Relaxed structures from a DFT study of CCHC adsorbed on Ir(111) precovered with 5.8 O per nm²

They can include metastable forms and reference structures, such as a clean host or a free molecule. Learned potentials proposed many of the starting structures, and made any amorphous part.

A slab (C3HIr96O6), relaxed in rev-vdW-DF2 with the first 64 atoms held:
106
Lattice="10.9144 0 0 -5.4572 9.4522 0 0 0 27.5" pbc="T T F"
Ir 1.364 0.788 6
Ir 4.093 0.788 6
Ir 6.822 0.788 6
Ir 9.55 0.788 6
Ir 0 3.151 6
Ir 2.729 3.151 6
Ir 5.457 3.151 6
Ir 8.186 3.151 6
Ir -1.364 5.514 6
Ir 1.364 5.514 6
Ir 4.093 5.514 6
Ir 6.822 5.514 6
Ir -2.729 7.877 6
Ir 0 7.877 6
Ir 2.729 7.877 6
Ir 5.457 7.877 6
Ir 0 0 8.228
Ir 2.729 0 8.228
Ir 5.457 0 8.228
Ir 8.186 0 8.228
Ir -1.364 2.363 8.228
Ir 1.364 2.363 8.228
Ir 4.093 2.363 8.228
Ir 6.822 2.363 8.228
Ir -2.729 4.726 8.228
Ir 0 4.726 8.228
Ir 2.729 4.726 8.228
Ir 5.457 4.726 8.228
Ir -4.093 7.089 8.228
Ir -1.364 7.089 8.228
Ir 1.364 7.089 8.228
Ir 4.093 7.089 8.228
Ir 0 1.575 10.456
Ir 2.729 1.575 10.456
Ir 5.457 1.575 10.456
Ir 8.186 1.575 10.456
Ir -1.364 3.938 10.456
Ir 1.364 3.938 10.456
Ir 4.093 3.938 10.456
Ir 6.822 3.938 10.456
Ir -2.729 6.301 10.456
Ir 0 6.301 10.456
Ir 2.729 6.301 10.456
Ir 5.457 6.301 10.456
Ir -4.093 8.665 10.456
Ir -1.364 8.665 10.456
Ir 1.364 8.665 10.456
Ir 4.093 8.665 10.456
Ir 1.364 0.788 12.684
Ir 4.093 0.788 12.684
Ir 6.822 0.788 12.684
Ir 9.55 0.788 12.684
Ir 0 3.151 12.684
Ir 2.729 3.151 12.684
Ir 5.457 3.151 12.684
Ir 8.186 3.151 12.684
Ir -1.364 5.514 12.684
Ir 1.364 5.514 12.684
Ir 4.093 5.514 12.684
Ir 6.822 5.514 12.684
Ir -2.729 7.877 12.684
Ir 0 7.877 12.684
Ir 2.729 7.877 12.684
Ir 5.457 7.877 12.684
Ir 2.729 0.015 14.892
Ir 8.196 0.005 14.93
Ir 1.353 2.354 14.862
Ir 4.116 2.35 14.884
Ir 6.827 2.386 14.906
Ir 9.537 2.354 14.908
Ir -2.709 4.741 14.93
Ir 0.003 4.723 14.946
Ir 2.717 4.709 14.884
Ir 5.465 4.726 14.935
Ir -1.366 7.074 14.926
Ir 1.354 7.109 14.88
Ir 4.119 7.079 14.884
Ir 6.818 7.085 14.889
Ir -5.436 9.449 14.905
Ir -0.017 9.437 14.889
Ir 2.738 6.214 17.032
Ir 0.011 1.499 17.147
Ir 5.457 1.542 17.106
Ir 2.771 1.564 17.126
Ir 4.108 3.869 17.074
Ir -4.079 8.735 17.128
Ir -1.395 8.681 17.09
Ir 4.126 8.701 17.143
Ir 8.188 1.535 17.186
Ir 1.376 3.898 17.173
Ir -1.308 3.993 17.205
Ir 6.744 3.965 17.173
Ir -2.678 6.33 17.224
Ir 0.031 6.311 17.21
Ir 1.365 8.673 17.162
Ir 5.398 6.321 17.309
O 8.187 3.167 18.4
C 1.471 7.112 18.431
O 6.76 0.792 18.494
O 0.02 3.046 18.458
O 2.798 3.112 18.464
O 6.814 5.529 18.506
C 3.9 7.238 18.456
O -2.725 7.978 18.474
C 2.702 6.721 19.124
H 2.732 5.944 19.893

A slab (C3HIr96O6), relaxed in rev-vdW-DF2 with the first 64 atoms held:
106
Lattice="10.9144 0 0 -5.4572 9.4522 0 0 0 27.5" pbc="T T F"
Ir 1.364 0.788 6
Ir 4.093 0.788 6
Ir 6.822 0.788 6
Ir 9.55 0.788 6
Ir 0 3.151 6
Ir 2.729 3.151 6
Ir 5.457 3.151 6
Ir 8.186 3.151 6
Ir -1.364 5.514 6
Ir 1.364 5.514 6
Ir 4.093 5.514 6
Ir 6.822 5.514 6
Ir -2.729 7.877 6
Ir 0 7.877 6
Ir 2.729 7.877 6
Ir 5.457 7.877 6
Ir 0 0 8.228
Ir 2.729 0 8.228
Ir 5.457 0 8.228
Ir 8.186 0 8.228
Ir -1.364 2.363 8.228
Ir 1.364 2.363 8.228
Ir 4.093 2.363 8.228
Ir 6.822 2.363 8.228
Ir -2.729 4.726 8.228
Ir 0 4.726 8.228
Ir 2.729 4.726 8.228
Ir 5.457 4.726 8.228
Ir -4.093 7.089 8.228
Ir -1.364 7.089 8.228
Ir 1.364 7.089 8.228
Ir 4.093 7.089 8.228
Ir 0 1.575 10.456
Ir 2.729 1.575 10.456
Ir 5.457 1.575 10.456
Ir 8.186 1.575 10.456
Ir -1.364 3.938 10.456
Ir 1.364 3.938 10.456
Ir 4.093 3.938 10.456
Ir 6.822 3.938 10.456
Ir -2.729 6.301 10.456
Ir 0 6.301 10.456
Ir 2.729 6.301 10.456
Ir 5.457 6.301 10.456
Ir -4.093 8.665 10.456
Ir -1.364 8.665 10.456
Ir 1.364 8.665 10.456
Ir 4.093 8.665 10.456
Ir 1.364 0.788 12.684
Ir 4.093 0.788 12.684
Ir 6.822 0.788 12.684
Ir 9.55 0.788 12.684
Ir 0 3.151 12.684
Ir 2.729 3.151 12.684
Ir 5.457 3.151 12.684
Ir 8.186 3.151 12.684
Ir -1.364 5.514 12.684
Ir 1.364 5.514 12.684
Ir 4.093 5.514 12.684
Ir 6.822 5.514 12.684
Ir -2.729 7.877 12.684
Ir 0 7.877 12.684
Ir 2.729 7.877 12.684
Ir 5.457 7.877 12.684
Ir 0.001 0.002 14.877
Ir 1.373 2.368 14.913
Ir 4.09 2.371 14.866
Ir 6.795 2.382 14.921
Ir 9.549 2.362 14.869
Ir -2.724 4.72 14.879
Ir 0.018 4.72 14.913
Ir 2.736 4.731 14.876
Ir 5.459 4.731 14.941
Ir -4.093 7.088 14.872
Ir -1.365 7.08 14.936
Ir 1.37 7.083 14.868
Ir 4.104 7.08 14.938
Ir -2.729 9.445 14.936
Ir 2.738 9.413 14.919
Ir 0.004 9.45 14.865
Ir -0.023 1.546 17.146
Ir 8.035 1.476 17.078
Ir 5.4 1.551 17.113
Ir -1.388 3.912 17.146
Ir 4.093 3.93 17.136
Ir -2.748 6.278 17.129
Ir 2.738 6.296 17.139
Ir -4.114 8.641 17.131
Ir 1.329 8.614 17.121
Ir 2.628 1.52 17.188
Ir 1.282 3.872 17.19
Ir -0.079 6.216 17.185
Ir 5.378 6.236 17.194
Ir -1.462 8.592 17.196
Ir 6.774 3.821 17.328
Ir 3.984 8.664 17.326
O 4.089 0.775 18.435
O 2.746 3.149 18.431
O 1.389 5.51 18.425
O 0 7.859 18.432
C 9.553 0.967 18.463
C 8.352 3.047 18.461
O 6.845 5.526 18.455
O 5.487 7.87 18.454
C 8.532 1.764 19.137
H 7.891 1.394 19.941

A slab (C3HIr96O6), relaxed in rev-vdW-DF2 with the first 64 atoms held:
106
Lattice="10.9144 0 0 -5.4572 9.4522 0 0 0 27.5" pbc="T T F"
Ir 1.364 0.788 6
Ir 4.093 0.788 6
Ir 6.822 0.788 6
Ir 9.55 0.788 6
Ir 0 3.151 6
Ir 2.729 3.151 6
Ir 5.457 3.151 6
Ir 8.186 3.151 6
Ir -1.364 5.514 6
Ir 1.364 5.514 6
Ir 4.093 5.514 6
Ir 6.822 5.514 6
Ir -2.729 7.877 6
Ir 0 7.877 6
Ir 2.729 7.877 6
Ir 5.457 7.877 6
Ir 0 0 8.228
Ir 2.729 0 8.228
Ir 5.457 0 8.228
Ir 8.186 0 8.228
Ir -1.364 2.363 8.228
Ir 1.364 2.363 8.228
Ir 4.093 2.363 8.228
Ir 6.822 2.363 8.228
Ir -2.729 4.726 8.228
Ir 0 4.726 8.228
Ir 2.729 4.726 8.228
Ir 5.457 4.726 8.228
Ir -4.093 7.089 8.228
Ir -1.364 7.089 8.228
Ir 1.364 7.089 8.228
Ir 4.093 7.089 8.228
Ir 0 1.575 10.456
Ir 2.729 1.575 10.456
Ir 5.457 1.575 10.456
Ir 8.186 1.575 10.456
Ir -1.364 3.938 10.456
Ir 1.364 3.938 10.456
Ir 4.093 3.938 10.456
Ir 6.822 3.938 10.456
Ir -2.729 6.301 10.456
Ir 0 6.301 10.456
Ir 2.729 6.301 10.456
Ir 5.457 6.301 10.456
Ir -4.093 8.665 10.456
Ir -1.364 8.665 10.456
Ir 1.364 8.665 10.456
Ir 4.093 8.665 10.456
Ir 1.364 0.788 12.684
Ir 4.093 0.788 12.684
Ir 6.822 0.788 12.684
Ir 9.55 0.788 12.684
Ir 0 3.151 12.684
Ir 2.729 3.151 12.684
Ir 5.457 3.151 12.684
Ir 8.186 3.151 12.684
Ir -1.364 5.514 12.684
Ir 1.364 5.514 12.684
Ir 4.093 5.514 12.684
Ir 6.822 5.514 12.684
Ir -2.729 7.877 12.684
Ir 0 7.877 12.684
Ir 2.729 7.877 12.684
Ir 5.457 7.877 12.684
Ir -0.002 0.012 14.901
Ir 5.458 0.003 14.928
Ir 9.545 2.344 14.917
Ir 1.374 2.36 14.862
Ir 4.108 2.361 14.947
Ir 6.827 2.372 14.871
Ir -2.727 4.73 14.941
Ir 0.009 4.715 14.859
Ir 2.739 4.71 14.939
Ir 5.464 4.748 14.905
Ir -1.376 7.093 14.853
Ir 1.394 7.094 14.902
Ir 4.087 7.081 14.887
Ir -2.744 9.435 14.892
Ir 2.745 9.44 14.902
Ir -4.093 7.09 14.951
Ir -0.025 6.203 17.019
Ir 2.767 1.548 17.125
Ir 8.199 1.544 17.117
Ir -1.417 3.892 17.11
Ir 1.351 3.886 17.098
Ir -1.374 8.657 17.124
Ir 4.094 8.664 17.119
Ir 5.434 1.531 17.207
Ir -0.06 1.572 17.218
Ir 4.024 3.882 17.192
Ir 6.874 3.964 17.152
Ir -2.717 6.261 17.211
Ir 5.482 6.306 17.212
Ir -4.084 8.649 17.185
Ir 1.361 8.645 17.184
Ir 2.636 6.292 17.298
O 1.424 0.818 18.445
O 5.522 3.176 18.43
C -1.287 7.153 18.431
O 6.872 0.803 18.476
O -0.022 3.224 18.466
O 4.079 5.478 18.465
C 1.139 7.12 18.458
O 5.416 7.909 18.476
C -0.086 6.674 19.121
H -0.103 5.887 19.881

A slab (C3HIr96O6), relaxed in rev-vdW-DF2 with the first 64 atoms held:
106
Lattice="10.9144 0 0 -5.4572 9.4522 0 0 0 27.5" pbc="T T F"
Ir 1.364 0.788 6
Ir 4.093 0.788 6
Ir 6.822 0.788 6
Ir 9.55 0.788 6
Ir 0 3.151 6
Ir 2.729 3.151 6
Ir 5.457 3.151 6
Ir 8.186 3.151 6
Ir -1.364 5.514 6
Ir 1.364 5.514 6
Ir 4.093 5.514 6
Ir 6.822 5.514 6
Ir -2.729 7.877 6
Ir 0 7.877 6
Ir 2.729 7.877 6
Ir 5.457 7.877 6
Ir 0 0 8.228
Ir 2.729 0 8.228
Ir 5.457 0 8.228
Ir 8.186 0 8.228
Ir -1.364 2.363 8.228
Ir 1.364 2.363 8.228
Ir 4.093 2.363 8.228
Ir 6.822 2.363 8.228
Ir -2.729 4.726 8.228
Ir 0 4.726 8.228
Ir 2.729 4.726 8.228
Ir 5.457 4.726 8.228
Ir -4.093 7.089 8.228
Ir -1.364 7.089 8.228
Ir 1.364 7.089 8.228
Ir 4.093 7.089 8.228
Ir 0 1.575 10.456
Ir 2.729 1.575 10.456
Ir 5.457 1.575 10.456
Ir 8.186 1.575 10.456
Ir -1.364 3.938 10.456
Ir 1.364 3.938 10.456
Ir 4.093 3.938 10.456
Ir 6.822 3.938 10.456
Ir -2.729 6.301 10.456
Ir 0 6.301 10.456
Ir 2.729 6.301 10.456
Ir 5.457 6.301 10.456
Ir -4.093 8.665 10.456
Ir -1.364 8.665 10.456
Ir 1.364 8.665 10.456
Ir 4.093 8.665 10.456
Ir 1.364 0.788 12.684
Ir 4.093 0.788 12.684
Ir 6.822 0.788 12.684
Ir 9.55 0.788 12.684
Ir 0 3.151 12.684
Ir 2.729 3.151 12.684
Ir 5.457 3.151 12.684
Ir 8.186 3.151 12.684
Ir -1.364 5.514 12.684
Ir 1.364 5.514 12.684
Ir 4.093 5.514 12.684
Ir 6.822 5.514 12.684
Ir -2.729 7.877 12.684
Ir 0 7.877 12.684
Ir 2.729 7.877 12.684
Ir 5.457 7.877 12.684
Ir 5.448 -0.001 14.906
Ir 4.091 2.34 14.915
Ir 9.547 2.343 14.93
Ir 1.36 2.361 14.862
Ir 6.824 2.386 14.908
Ir -2.725 4.725 14.936
Ir 0 4.738 14.889
Ir 2.732 4.695 14.899
Ir 5.458 4.738 14.883
Ir -1.364 7.071 14.916
Ir 1.358 7.101 14.883
Ir 4.116 7.079 14.892
Ir 6.814 7.095 14.927
Ir -5.435 9.448 14.919
Ir -2.726 9.443 14.862
Ir 2.738 9.443 14.907
Ir 2.736 6.173 17.049
Ir 2.737 1.562 17.137
Ir 8.182 1.581 17.125
Ir -1.346 3.944 17.119
Ir 1.372 3.901 17.108
Ir 4.031 3.877 17.105
Ir -1.358 8.655 17.095
Ir 4.08 8.675 17.139
Ir -0.069 1.53 17.222
Ir 5.392 1.507 17.18
Ir 6.844 3.958 17.189
Ir -2.655 6.267 17.202
Ir 0.031 6.295 17.192
Ir -4.104 8.659 17.191
Ir 1.367 8.672 17.166
Ir 5.395 6.325 17.315
O 5.397 3.151 18.418
C 1.467 7.116 18.427
O -2.65 7.885 18.448
O 1.409 0.825 18.459
O 6.865 0.815 18.478
O 0.003 3.196 18.454
O 6.846 5.514 18.5
C 3.889 7.229 18.469
C 2.687 6.722 19.133
H 2.709 5.958 19.915

A slab (Ir96O6), relaxed in rev-vdW-DF2 with the first 64 atoms held:
102
Lattice="10.9144 0 0 -5.4572 9.4522 0 0 0 27.5" pbc="T T F"
Ir 1.364 0.788 6
Ir 4.093 0.788 6
Ir 6.822 0.788 6
Ir 9.55 0.788 6
Ir 0 3.151 6
Ir 2.729 3.151 6
Ir 5.457 3.151 6
Ir 8.186 3.151 6
Ir -1.364 5.514 6
Ir 1.364 5.514 6
Ir 4.093 5.514 6
Ir 6.822 5.514 6
Ir -2.729 7.877 6
Ir 0 7.877 6
Ir 2.729 7.877 6
Ir 5.457 7.877 6
Ir 0 0 8.228
Ir 2.729 0 8.228
Ir 5.457 0 8.228
Ir 8.186 0 8.228
Ir -1.364 2.363 8.228
Ir 1.364 2.363 8.228
Ir 4.093 2.363 8.228
Ir 6.822 2.363 8.228
Ir -2.729 4.726 8.228
Ir 0 4.726 8.228
Ir 2.729 4.726 8.228
Ir 5.457 4.726 8.228
Ir -4.093 7.089 8.228
Ir -1.364 7.089 8.228
Ir 1.364 7.089 8.228
Ir 4.093 7.089 8.228
Ir 0 1.575 10.456
Ir 2.729 1.575 10.456
Ir 5.457 1.575 10.456
Ir 8.186 1.575 10.456
Ir -1.364 3.938 10.456
Ir 1.364 3.938 10.456
Ir 4.093 3.938 10.456
Ir 6.822 3.938 10.456
Ir -2.729 6.301 10.456
Ir 0 6.301 10.456
Ir 2.729 6.301 10.456
Ir 5.457 6.301 10.456
Ir -4.093 8.665 10.456
Ir -1.364 8.665 10.456
Ir 1.364 8.665 10.456
Ir 4.093 8.665 10.456
Ir 1.364 0.788 12.684
Ir 4.093 0.788 12.684
Ir 6.822 0.788 12.684
Ir 9.55 0.788 12.684
Ir 0 3.151 12.684
Ir 2.729 3.151 12.684
Ir 5.457 3.151 12.684
Ir 8.186 3.151 12.684
Ir -1.364 5.514 12.684
Ir 1.364 5.514 12.684
Ir 4.093 5.514 12.684
Ir 6.822 5.514 12.684
Ir -2.729 7.877 12.684
Ir 0 7.877 12.684
Ir 2.729 7.877 12.684
Ir 5.457 7.877 12.684
Ir 1.378 2.365 14.931
Ir 4.097 2.361 14.871
Ir 6.807 2.363 14.914
Ir 9.549 2.358 14.876
Ir 0.013 4.732 14.931
Ir 2.734 4.728 14.871
Ir 5.448 4.729 14.927
Ir 8.184 4.726 14.874
Ir -4.092 7.088 14.872
Ir -1.362 7.086 14.943
Ir 1.363 7.093 14.874
Ir 4.093 7.071 14.929
Ir -2.724 9.448 14.942
Ir 2.726 9.427 14.914
Ir 5.458 9.445 14.875
Ir 0.001 9.451 14.873
Ir -0.051 1.576 17.066
Ir 5.509 1.597 17.142
Ir 8.176 1.55 17.06
Ir -1.377 3.875 17.067
Ir 4.103 3.929 17.133
Ir 6.822 3.868 17.124
Ir -2.725 6.254 17.126
Ir 2.732 6.296 17.133
Ir -4.12 8.669 17.125
Ir 1.416 8.68 17.143
Ir 4.044 8.676 17.133
Ir 2.664 1.527 17.198
Ir 1.312 3.892 17.2
Ir -0.057 6.245 17.196
Ir 5.384 6.244 17.218
Ir -1.438 8.607 17.195
O 4.154 0.803 18.409
O 2.764 3.152 18.436
O 6.87 5.445 18.433
O 1.391 5.526 18.441
O 0.05 7.904 18.413
O 5.436 7.934 18.435
